Simulation summary

According to HSE06 hybrid DFT, CdIn4SSb4 in R3m has a calculated smallest direct gap of 0.29 eV.

At the r2SCAN+rVV10 level, Sn3Te4 in R-3m shows a modulus of rigidity of 10 GPa and a Young modulus of 27 GPa.

According to strained cells' levels (r2SCAN, without spin-orbit coupling), BiIn3S6 in P2_1/m has a deformation potential constant E_1 for electrons of 2.3 eV.

At the r2SCANh level, Ba4Nb2O12W in R3m shows a calculated electronic band gap of 4.06 eV.

At the r2SCAN meta-GGA level, B4C4Ta7 in Immm shows a net magnetic moment μ of 0.00 Bohr magnetons per atom.

Experimentally, B2CaO6Sn (R-3) has a size of the birefringence of 0.118 (nordenskioldine) and a refractive index of 1.778 (nordenskiöldine, dolomite type, at 589 nm, in the basal plane, natural mineral). According to an independent-particle absorption spectrum (r2SCAN, shifted to HSE06's gap), nordenskiöldine (B2CaO6Sn) has a calculated absorption onset relative to the band gap of 0.40 eV, a Δn(589 nm) of 0.075 and an index of refraction at 589 nm of 1.74.

At the HSE06 hybrid DFT level, GaO3Sc in P6_3cm shows a BTE-calculated κ_latt in the direction of easiest heat flow at 300 K (DFT-HSE06) of 12.09 W m-1 K-1.

In the lab, CaO3Zr (Pnma) shows a density of 4.621 g/cm³ (perovskite type, X-ray cell volume). At the r2SCAN+rVV10 level, lakargiite (CaO3Zr) shows a volumetric mass density of 4.65 g/cm^3, an energy relative to competing phases of -20 meV per atom and an atomization energy per atom of 7.00 eV/atom.

According to r2SCAN+rVV10, CrSeBr in Pmmn has a phonon MFP at 50% of cumulative κ_L at 300 K from the Boltzmann transport equation with r2SCAN of 26.8 nm and a τ_4ph⁻¹/τ_tot⁻¹ for heat-carrying modes (r2SCAN-BTE, T = 300 K) of 10.0 %.

At the r2SCAN meta-GGA level, the TeV3(110) surface in Pm-3n shows a WF of 4.00 eV.

According to r2SCAN meta-GGA, the Co2Ge2La(103) surface in I4/mmm has a WF of 3.89 eV.

At the time-dependent r2SCAN level, B6Co20Mn3 in Fm-3m shows an energy of the dominant peak in the electron energy-loss spectrum from time-dependent DFT of 25.7 eV.